First-principles data

| compound | space group | case | method | work function [eV] | experiment |
|---|---|---|---|---|---|
| In$_{2}$LaPd | Cmcm | (001) surface plane, outermost layer In, subsurface LaPd | r2SCAN | 3.9 | - |
| Ga$_{2}$Ir$_{2}$La | I4/mmm | (101) surface plane, outermost layer half a layer of La, subsurface Ir | r2SCAN | 3.0 | - |
| CaCo$_{2}$Ge$_{2}$ | I4/mmm | (101) surface plane, outermost layer Ge, subsurface Co | r2SCAN | 4.6 | - |
| Pt$_{4}$Zr$_{3}$ | R-3 | (10-11) surface plane, outermost layer half a layer of Zr$_{2}$Pt, subsurface Pt | r2SCAN | 4.1 | - |
| CaCu5-type Fe$_{5}$Y | P6/mmm | (10-10) surface plane, outermost layer YFe, subsurface Fe | r2SCAN | 3.2 | - |
| NiGe2 | Cmce | (110) surface, ending in Ge over Ni | r2SCAN | 4.7 | - |
| InMg$_{3}$Pd$_{4}$ | I4/mmm | (101) surface plane, outermost layer half a layer of Mg, subsurface Pd, Mg, Pd and In | r2SCAN | 3.8 | - |
| CaIr$_{3}$Si$_{7}$ | R-3c | (10-11) surface plane, outermost layer Si, subsurface Si and IrSi | r2SCAN | 4.6 | - |
| TbNi4Au | F-43m | (110) surface, ending in half a plane of Ni over TbNi2Au | r2SCAN | 3.8 | - |
| PdPt$_{3}$V$_{2}$ | Pmm2 | (010) surface plane, outermost layer VPt$_{2}$, subsurface VPdPt | r2SCAN | 4.7 | - |
| Ni$_{2}$SnTi | Fm-3m | (111) surface plane, outermost layer half a layer of Sn, subsurface Ni | r2SCAN | 4.8 | - |
| B1 lanthanum arsenide | - | (100) surface plane, outermost layer LaAs, subsurface LaAs | r2SCAN+rVV10 | 3.9 | - |
| Bi$_{2}$GaO$_{5}$ | C2/c | (100) surface plane, outermost layer half a layer of O, subsurface Bi | r2SCAN | 5.2 | - |
| AgAuF$_{6}$Pd | P4$_{2}$nm | (100) surface plane, outermost layer F, subsurface 2 F | r2SCAN | 6.9 | - |
| Hg2CdSe3 | Cc | (001) surface, ending in 3 Se over Hg2Cd | r2SCAN+rVV10 | 6.6 | - |
| Heusler GeMnRu$_{2}$ | - | (111) surface plane, outermost layer half a layer of Ge, subsurface Ru | r2SCAN | 4.7 | - |
| B$_{2}$La$_{3}$N$_{4}$ | Immm | (011) surface plane, outermost layer La, subsurface N | r2SCAN | 2.8 | - |
| Pd$_{2}$RuY$_{3}$ | P4/mmm | (001) surface plane, outermost layer Pd, subsurface Y | r2SCAN | 4.5 | - |
| Al$_{2}$Ga$_{4}$La$_{3}$ | C2/m | (20-1) surface plane, outermost layer Ga, subsurface La | r2SCAN | 3.8 | - |
| BaOsO3 | Pm-3m | (100) surface, ending in BaO over OsO2 | r2SCAN | 1.1 | - |
| C40 tantalum disilicide | - | (10-10) surface plane, outermost layer half a layer of Ta, subsurface 2 Si | r2SCAN | 4.0 | TaSi2 (P6222): work function = 4.71 eV (298 K) |
| C$_{2}$TaZr | R-3m | (10-11) surface plane, outermost layer half a layer of Zr, subsurface C | r2SCAN | 2.2 | - |
| La$_{3}$O$_{10}$Os$_{2}$ | C2/m | (110) surface plane, outermost layer half a layer of La, subsurface O and O | r2SCAN | 3.5 | - |
| Cu$_{4}$ScSn | F-43m | (110) surface plane, outermost layer 2 Cu, subsurface ScCu$_{2}$Sn | r2SCAN | 4.1 | - |